DFT results

- CdI2-type hafnium diselenide: SevenNet-l3i5+D3(BJ) (machine-learned potential) C44 13.86 GPa, Poisson's ratio (Hill) 0.260
- ordered Mg<sub>0.75</sub>Zn<sub>0.25</sub>Se in P3m1: PET-OMAD-S (machine-learned potential) C44 12.40 GPa, Poisson's ratio (Hill) 0.366, longitudinal wave velocity of the polycrystalline aggregate 4.276 km s⁻¹, aggregate shear-wave velocity V<sub>S</sub> 1.968 km s⁻¹, θ<sub>D</sub> from the mean sound velocity 225.2 K
- Mn<sub>4</sub>CoP in P4/mcc: MACE-MPA-0 (machine-learned potential) C44 73.96 GPa, Poisson's ratio (Hill) 0.337, longitudinal wave velocity of the polycrystalline aggregate 5.696 km s⁻¹, aggregate shear-wave velocity V<sub>S</sub> 2.824 km s⁻¹, θ<sub>D</sub> from the mean sound velocity 423.3 K
- Li<sub>2</sub>HfWO<sub>6</sub> in R3: SevenNet-0 (machine-learned potential) C44 87.12 GPa, Poisson's ratio (Hill) 0.244, longitudinal wave velocity of the polycrystalline aggregate 5.558 km s⁻¹, aggregate shear-wave velocity V<sub>S</sub> 3.236 km s⁻¹, θ<sub>D</sub> from the mean sound velocity 479.6 K
- RbAlSiO4 in P63: SevenNet-l3i5 (machine-learned potential) C44 33.99 GPa, Poisson's ratio (Hill) 0.237, longitudinal wave velocity of the polycrystalline aggregate 6.074 km s⁻¹, aggregate shear-wave velocity V<sub>S</sub> 3.566 km s⁻¹, θ<sub>D</sub> from the mean sound velocity 470.3 K
- CdHgSeTe in P3m1: DFT (PBE) C44 10.96 GPa, Poisson's ratio (Hill) 0.347, longitudinal wave velocity of the polycrystalline aggregate 2.929 km s⁻¹, aggregate shear-wave velocity V<sub>S</sub> 1.417 km s⁻¹, θ<sub>D</sub> from the mean sound velocity 147.4 K
- CrRu<sub>3</sub>Si<sub>4</sub> in R3: PET-OMat-S (machine-learned potential) C44 73.07 GPa
- Sn3PtS8 in R-3m: PET-OMAD-S (machine-learned potential) C44 22.52 GPa